DFT results

Co2KO4 (#11) | r²SCAN | largest atomic moment: 0.41 μB | magnetisation: 0.14 T | size of the spin polarisation at Fermi level: 100 % | lead of parallel spins over the best other order: 7 meV per magnetic atom
Ca2P2Se6 (#14) | r²SCAN | magnetic moment: 0.00 μB per atom